PtNiGeSi (Pmm2), at 7.5 GPa | DFT-PBEsol | mean atomic volume 13 Å³/atom
CrPb2 (I4/mmm) | r2SCAN+SOC (remark: not the ground state) | total magnetic moment per atom 1.4 μB per atom